a B4 Ba1 Hf1 La2 O12(011) slab in #2 was studied in r²SCAN (remark: may be polar), where its surface energy equals 0.84 J/m².

an ordered TcGa0.5Al0.5Ge0.5Si0.5(101) slab in #99 was studied in r²SCAN (remark: may be polar), where its surface energy equals 2.31 J/m².

Within r²SCAN, the (100) surface of Tl2LuSc5Te10 in C2/m is found to have a surface energy of 0.27 J/m².

Within r²SCAN, a C6 Mo2 Sc1 Ti3(10-17) slab in #166 is found to have a surface energy of 2.40 J/m².

a Li2 S3 Sn2(10-1) slab in #12 was studied in r2SCAN+rVV10, where its surface energy equals 0.40 J/m².

a Hf2 O21 Ta2 Zr6(100) slab in #46 was studied in r²SCAN (remark: may be polar), where its surface energy equals 2.62 J/m².

Within r²SCAN, a Be1 Mg1 Se2(101) slab in #122 is found to have a surface energy of 0.65 J/m².

a Li2 Pt1 Sb1(331) slab in #216 was studied in r²SCAN, where its surface energy equals 0.73 J/m².